Computed values

DFT (PBE) predicts that the neutral $\mathrm{Se_{Ga}}$ defect in a sheet of gallium selenide (supercell size: 36 atoms) has a net μ$_{spin}$ per cell of 1 Bohr magnetons and a maximum spin magnetic moment on a single atom of 0.178 Bohr magnetons. DFT (r2SCAN) gives the neutral $\mathrm{Vac_{Ge}}$ defect (site 3 of 3) in SnGe$_3$Si$_2$N$_8$ (space group Pm, #6) (supercell size: 28 atoms) a net μ$_{spin}$ per cell of 4 Bohr magnetons. DFT (PBE) gives Ag substituting for Cd in CdMgSSe (space group P3m1) (1 in 9) (remark: doubtful) a net μ$_{spin}$ per cell of 0.293 Bohr magnetons and a maximum spin magnetic moment on a single atom of 0.052 Bohr magnetons. DFT (LDA) gives Fe substituting for Ga (site 2 of 8) in Ga8Te2Se3S3 (space group P3m1) (1 in 24) (remark: doubtful: the moment doesn't fit the electron count, so bands are partly filled on this k-mesh) a net μ$_{spin}$ per cell of 4.033 Bohr magnetons and a maximum spin magnetic moment on a single atom of 3.264 Bohr magnetons. DFT (r2SCAN) predicts that the $\mathrm{Ag_{Cd}}$ defect (site 1 of 2) in MgCdZnO$_3$ (space group Cm, #8) (25% Ag substitution) has a net μ$_{spin}$ per cell of 1 Bohr magnetons and a maximum spin magnetic moment on a single atom of 0.334 Bohr magnetons. DFT (PBEsol) gives the $\mathrm{Zr_{Nb}}$ defect (site 2 of 2) in LaYNb$_2$O$_8$ (space group C2, #5) (25% Zr substitution) a net μ$_{spin}$ per cell of 0.902 Bohr magnetons and a maximum spin magnetic moment on a single atom of 0.145 Bohr magnetons. PBEsol+D3 gives the neutral $\mathrm{Vac_{N}}$ defect (next to 1 Al and 3 B) in AlBN$_2$ (space group P3m1, #156) (36-atom simulation cell, -1% equibiaxial strain parallel to (0001)) (remark: doubtful: the moment doesn't fit the electron count, so bands are partly filled on this k-mesh) a net μ$_{spin}$ per cell of 0.778 Bohr magnetons and a maximum spin magnetic moment on a single atom of 0.034 Bohr magnetons. DFT (PBEsol) predicts that the neutral $\mathrm{Vac_{N}}$ defect (site 2 of 2) in a sheet of Ti$_2$N$_2$FBr (supercell size: 24 atoms) (remark: doubtful) has a net μ$_{spin}$ per cell of 0.333 Bohr magnetons and a maximum spin magnetic moment on a single atom of 0.047 Bohr magnetons. rev-vdW-DF2 gives P substituting for Se in WMoSeTe3 (space group P3m1) (1 in 4) (remark: doubtful: the moment doesn't fit the electron count, so bands are partly filled on this k-mesh) a net μ$_{spin}$ per cell of 0.555 Bohr magnetons and a maximum spin magnetic moment on a single atom of 0.067 Bohr magnetons. PBEsol+D3(BJ) gives the $\mathrm{B_{Ge}}$ defect in α-cristobalite germanium dioxide (space group P4$_1$2$_1$2, #92) (sublattice concentration 1/8) a net μ$_{spin}$ per cell of 1 Bohr magnetons and a maximum spin magnetic moment on a single atom of 0.287 Bohr magnetons. DFT (LDA) predicts that the $\mathrm{Si_{N}}$ defect (next to 2 Ge and 1 Sn) in Sn$_3$Ge$_3$N$_8$ (space group P$\bar{6}$, #174) (6.25% Si substitution) has a net μ$_{spin}$ per cell of 0.926 Bohr magnetons and a maximum spin magnetic moment on a single atom of 0.591 Bohr magnetons. WC predicts that the neutral $\mathrm{Vac_{In}}$ defect (site 3 of 4) in In$_4$Al$_2$As$_3$Sb$_3$ (space group P3m1, #156) (supercell size: 36 atoms) (remark: doubtful) has a net μ$_{spin}$ per cell of 0.329 Bohr magnetons and a maximum spin magnetic moment on a single atom of 0.045 Bohr magnetons.